Simulation summary

crystal & symmetry & case & method & result & measured \\
\hline
KMoTe2 & P-1 & - & r2SCAN+rVV10 & mass density 6.01 g/cc; formation energy with respect to competing phases 184 meV atom⁻¹; cohesive energy per atom 3.49 eV atom⁻¹ & - \\
CuBe5 & F-43m & - & MS2 & mass density 3.58 g/cc; electronic DOS g(E_F) 0.15 per eV per atom & - \\
MoFe7As16 & P2/m & - & r2SCAN meta-GGA & mass density 7.35 g/cc; formation energy with respect to competing phases 39 meV atom⁻¹; cohesive energy per atom 3.62 eV atom⁻¹; electronic DOS g(E_F) 0.11 per eV per atom & - \\
tin dioxide & Pbca & - & r2SCAN+rVV10 & mass density 6.66 g/cc; formation energy with respect to competing phases 68 meV atom⁻¹; cohesive energy per atom 4.94 eV atom⁻¹ & SnO2 (P42/mnm): cohesive energy = 1381.1 kJ/mol (standard enthalpy of atomisation at 298 K); SnO2 (cassiterite, P42/mnm): density = 6.9 g/cm³ (average for mineral) \\
NbMoAs2S4 & P21/c & - & r2SCAN meta-GGA & mass density 4.63 g/cc; formation energy with respect to competing phases 36 meV atom⁻¹; cohesive energy per atom 4.49 eV atom⁻¹; electronic DOS g(E_F) 0.31 per eV per atom & - \\
Ni8AuSn4Te8 & P63/mmc & - & r2SCAN meta-GGA & mass density 8.10 g/cc; formation energy with respect to competing phases 24 meV atom⁻¹; cohesive energy per atom 3.63 eV atom⁻¹; electronic DOS g(E_F) 0.59 per eV per atom & - \\
Pt3Sn2 & Ibam & - & r2SCAN meta-GGA & mass density 14.39 g/cc; formation energy with respect to competing phases 105 meV atom⁻¹; cohesive energy per atom 5.13 eV atom⁻¹; electronic DOS g(E_F) 0.36 per eV per atom & - \\
VBO4 & P21/c & - & r2SCAN meta-GGA & mass density 2.61 g/cc; formation energy with respect to competing phases 14 meV atom⁻¹; cohesive energy per atom 6.20 eV atom⁻¹ & - \\
OsC2O2I2 & Pbca & - & r2SCAN meta-GGA & mass density 4.47 g/cc; formation energy with respect to competing phases -38 meV atom⁻¹; cohesive energy per atom 5.10 eV atom⁻¹ & - \\
CrTeO6 & P21 & - & r2SCAN+rVV10 & mass density 4.42 g/cc; formation energy with respect to competing phases 57 meV atom⁻¹; cohesive energy per atom 4.21 eV atom⁻¹ & - \\
PbSi2O6 & P-31m & - & r2SCAN+rVV10 & mass density 6.88 g/cc; formation energy with respect to competing phases 34 meV atom⁻¹; cohesive energy per atom 5.66 eV atom⁻¹ & - \\
La4Pd6O19 & I23 & - & r2SCAN meta-GGA & mass density 6.86 g/cc; formation energy with respect to competing phases -28 meV atom⁻¹; cohesive energy per atom 4.91 eV atom⁻¹; electronic DOS g(E_F) 0.40 per eV per atom & - \\
Zn3PdO4 & P42/mmc & - & r2SCAN meta-GGA & mass density 6.33 g/cc; formation energy with respect to competing phases 36 meV atom⁻¹; cohesive energy per atom 3.82 eV atom⁻¹ & - \\
Mg4AlTi7O16 & P-1 & - & r2SCAN+U & mass density 3.86 g/cc; formation energy with respect to competing phases 10 meV atom⁻¹ & - \\
Hg2CdZnS4 & I-42m & - & r2SCAN meta-GGA & mass density 6.10 g/cc; formation energy with respect to competing phases 24 meV atom⁻¹; cohesive energy per atom 2.45 eV atom⁻¹ & - \\
Ir32ZnAl31 & Im-3m & - & r2SCAN meta-GGA & mass density 13.66 g/cc; formation energy with respect to competing phases 0 meV atom⁻¹; cohesive energy per atom 6.35 eV atom⁻¹; electronic DOS g(E_F) 0.17 per eV per atom & - \\
double perovskite Ca2AlNbO6 & - & - & r2SCAN meta-GGA & mass density 4.44 g/cc; formation energy with respect to competing phases -26 meV atom⁻¹; cohesive energy per atom 6.41 eV atom⁻¹ & - \\
Ba5NiPd3Zn & Cmc21 & - & r2SCAN meta-GGA & mass density 5.94 g/cc; formation energy with respect to competing phases 67 meV atom⁻¹; cohesive energy per atom 3.23 eV atom⁻¹; electronic DOS g(E_F) 0.58 per eV per atom & - \\
diiron nitride & Pnnm & - & r2SCAN meta-GGA & mass density 6.95 g/cc; formation energy with respect to competing phases 109 meV atom⁻¹; cohesive energy per atom 4.71 eV atom⁻¹; electronic DOS g(E_F) 0.54 per eV per atom & Fe2N (phase not stated): density = 7.08 g/cm³ (X-ray density) \\
AgHgAl & P-3m1 & - & r2SCAN meta-GGA & mass density 9.82 g/cc; formation energy with respect to competing phases 68 meV atom⁻¹; cohesive energy per atom 2.27 eV atom⁻¹; electronic DOS g(E_F) 0.25 per eV per atom & - \\
NiBi4 & P4/nbm & - & r2SCAN+rVV10 & mass density 11.10 g/cc; formation energy with respect to competing phases 98 meV atom⁻¹; cohesive energy per atom 2.92 eV atom⁻¹; electronic DOS g(E_F) 0.49 per eV per atom & - \\
TaW3 & Fm-3m & - & r2SCAN meta-GGA & mass density 18.65 g/cc; formation energy with respect to competing phases 6 meV atom⁻¹; cohesive energy per atom 8.06 eV atom⁻¹; electronic DOS g(E_F) 0.40 per eV per atom & - \\
K4SnSe4 & P-421c & - & r2SCAN+rVV10 & mass density 3.20 g/cc; formation energy with respect to competing phases 22 meV atom⁻¹; cohesive energy per atom 3.17 eV atom⁻¹ & K4SnSe4 (orthorhombic): density = 3.13 g/cm³ (single crystal, calculated from X-ray cell) \\
Ta4AsSe8 & R3m & no spin & r2SCAN+D4 & mass density 6.94 g/cc; electronic DOS g(E_F) 0.865 per eV per atom & - \\